DFT results

| Compound | System | Method | Remark | Result |
|---|---|---|---|---|
| adsorbed Sn 5-mer on O-modified Ru(0001) (2×2 adlayer, θ = 1/4, hcp threefold sites) | lowest-energy structure found, unreacted with the surface | RPBE | the same calculation in r2SCAN+rVV10 missed its lab check | energy released per atom when isolated adatoms aggregate into the cluster (positive if exothermic) -0.06 eV; reaction energy for cluster(N) → cluster(N−1) + isolated adatom, all adsorbed 0.06 eV; cluster binding energy per atom with respect to atoms in vacuum (> 0 if bound) 3.40 eV; E_3 + E_2 − E_N (adsorbed clusters, N the total number of atoms) -0.11 eV |
| phosphosilicate glass (PSG) with P:Si = 1:8 (Si₃₂P₄O₇₄ model) | reaction P-O + NH3 → P-NH2 + H-O of one molecule with one P-O bond, site-averaged over 3 representative bonds | r2SCAN on r2SCAN+rVV10 geometries | barely checked against measurements; the glass is a bond-switching model; probably about 0.2 eV too low, to judge by coupled cluster on molecules; at some sites a higher saddle may lie on the way; at some sites the H passes by way of another atom | TS energy (relative to the isolated molecule and bare glass) 1.72 eV |
| amorphous phase of InGaZnO₄ (270 K/ps quench) | O atom (bonded to 1 Ga and 3 Zn; 3.63 Å from the defect) at an O vacancy holding one H (charge -1; as H on metal; the missing O was bonded to 2 In and 1 Ga; nearest metals Zn at 1.7 Å, In at 2.0 Å, In at 2.5 Å, Zn at 3.0 Å and Ga at 3.5 Å) | DFT (r2SCAN) | such values missed their lab check; a learned potential made the glass; it may ionize in a larger cell; metals trap two of the electrons, and in HSE06 such forms are almost never as stable as charge +1 | NQCC C_Q for ¹⁷O -2.84 MHz; EFG asymmetry parameter η 0.73 |
| vapor-phase ligand metathesis of InCl₃ with AlI₃ giving InCl₂I and AlClI₂ | - | CCSD(T)//ωB97X-D3(BJ) | not checked against measurements | ΔH_r(T = 298 K) -41.3 kJ/mol |
| an N dangling bond (backed by two Si) near the interface of Si2N2O on Si(001) | 4.6 Å into the amorphous Si2N2O from interface 1, total charge 0, reaction: N• + H2 → N-H + H | RPBE + transition-state theory with a kT/h prefactor | one path at one site in one model; not checked against measurements | decadic logarithm of the ZPVE-corrected rate constant of the reverse reaction in s⁻¹ at 125 °C 10.0; decadic logarithm of the ZPVE-corrected rate constant of the reverse reaction in s⁻¹ at 400 °C 11.4 |
| slab model of the orthorhombic Pca21 HfO₂ (111) surface (free-standing, 5 cation layers) | polar axis along c, under +1.5% biaxial strain, 1 OH⁻ adsorbed on the positive surface and 1 H⁺ on the negative surface per 46 Å² cell | r2SCAN+rVV10 | not checked against measurements | γ_surf (mean of both faces, relative to the equally strained crystal and free H2O at 0 K) 1.4 J/m^2; energy relative to the bulk monoclinic (P21/c) phase without strain and free H2O at 0 K 458.2 meV per cation; excess energy of the equally strained parent bulk over the zero-strain bulk monoclinic polymorph (P21/c) 63.2 meV per cation; formation energy per pair of surface charges from the clean film and H₂O (negative when energetically favoured) -2.443 eV |
| pair of neutral S and Sb atoms in vacuum | lowest state found, referenced to the free atoms | scalar-relativistic ωB97M-V | not checked against measurements | interatomic potential energy U(r) at r = 0.6 Å 887.1 eV; interatomic potential energy U(r) at r = 0.7 Å 531.7 eV; interatomic potential energy U(r) at r = 0.8 Å 323.7 eV; interatomic potential energy U(r) at r = 0.9 Å 205.0 eV; interatomic potential energy U(r) at r = 1 Å 134.6 eV; interatomic potential energy U(r) at r = 1.1 Å 90.28 eV |
| O₂ interstitial in amorphous In-Zn oxide with a cation ratio of In:Zn = 1:1 | mean across sites adjacent to voids | HSE06 (relaxed in HSE06) | a learned potential made the glass; not checked against measurements, and a related check on crystals missed; the sites that gave a value needn't be typical | defect correlation energy U_eff 0.31 eV |